DFT results

* α-VO(SO4), (001) facet: HSE06, with the vacuum from r2SCAN+rVV10 HSE06 ionization potential 9.12 eV, HSE06 electron affinity of the most stable surface 5.38 eV
* Ba2PdSi (R3m, rhombohedral): r2SCAN meta-GGA density ρ 4.44 g/cm^3, energy relative to competing phases 25 meV atom⁻¹, cohesive energy 3.81 eV atom⁻¹, DOS(E_F) 0.41 per eV per atom
* Li5IrPd4In6 (111) surface (F-43m, cubic): r2SCAN+rVV10 surface energy σ 1.04 J/m2
* Ba2PdO3 (Immm, orthorhombic): r2SCAN+rVV10 E_form -2.26 eV atom⁻¹
* Cs4CaIn2As4 (Pccm, orthorhombic): r2SCAN meta-GGA shear modulus 7 GPa, Young's modulus of elasticity 17 GPa
* CsSc2Ge2 (I4/mmm, tetragonal): r2SCAN+rVV10 V/N 32.2 Å³ per atom
* Ru2GaAlGe (I41/amd, tetragonal): r2SCAN meta-GGA shear modulus 121 GPa, Young's modulus of elasticity 301 GPa
* Mo2(ClF6)(PF6)F12 (Fm-3m, cubic): HSE06 hybrid DFT calculated band-gap energy 0.10 eV
* PdTa4Te4 (Pbam, orthorhombic): rev-vdW-DF2 net magnetic moment μ 0.00 μ_B/atom
* Ba2YRe2Co2Si4 (I-4m2, tetragonal): r2SCAN meta-GGA maximum local moment m_max 0.78 μ_B, magnetic polarization J 0.00 T, abs((N_↑ − N_↓)/(N_↑ + N_↓)) at E_F 0.00 %, energy of the lowest non-ferromagnetic order relative to the ferromagnetic state -18.7 meV per magnetic atom
* Co6Pt18BP3 (P4/mmm, tetragonal): r2SCAN meta-GGA shear modulus 83 GPa, Young's modulus of elasticity 222 GPa
* CsGdO2 (R-3m): HSE06 hybrid DFT maximum local moment m_max 6.89 μ_B, magnetic polarization J 0.00 T, energy of the lowest non-ferromagnetic order relative to the ferromagnetic state -2 meV per magnetic atom